We ran ωB97X-D3(BJ) on gaseous HfHCl3⁻ (doublet, anion of: trichlorohydridohafnium) and found that its stockholder (Hirshfeld) charge on Hf is 0.27 e, its stockholder (Hirshfeld) charge on H is -0.24 e, its Hirshfeld partial charge on each chlorine atom is -0.34 e, its Hirshfeld spin density on Hf is 0.87, its Hirshfeld spin density on H is 0.02 and its Hirshfeld spin population per Cl atom is 0.04.
When NbRh [Pmma] (r2SCAN structure, axes b < c < a) is calculated with PBEsol + Boltzmann transport with a constant mean free path (remark: the same calculation in r2SCAN missed its lab check), the 295 K ordinary Hall coeff. (low field, B along a, − for electrons, + for holes) is 0.134 ×10⁻¹⁰ m³/C, the low-field ordinary Hall constant at 295 K for a field applied along the b direction (positive if hole-like) is 2.02 ×10⁻¹⁰ m³/C, the low-field ordinary RH (295 K, H ∥ c) is 0.951 ×10⁻¹⁰ m³/C and the ordinary RH at 295 K (low-field limit, directional average, negative if electron-like) is 1.03 ×10⁻¹⁰ m³/C.
We ran PBE0-D3(BJ) on the gas-phase reaction Ti(NMe2)3(OEt) → TiH(NMe2)3 + MeCHO (remark: not checked against measurements; the saddle lies below the separated products) and found that its enthalpy of activation at 298 K (one step) is 224.7 kJ/mol and its one-step activation entropy at 298 K and 1 bar is -13 J/(mol K).
When interstitial Cl in amorphous In-Ga-O with an In/Ga atomic ratio of 3/1 (three-coordinate chloride site when q = -1, r(In–Cl) = 2.63, 2.72 and 2.84 Å, EC − EF = 0, ½Cl2 reference state) is calculated with r²SCAN (remark: a learned potential made the glass; not checked against measurements; one site in one model), the defect formation energy E^f[X^q] for q = -1 is -0.09 eV.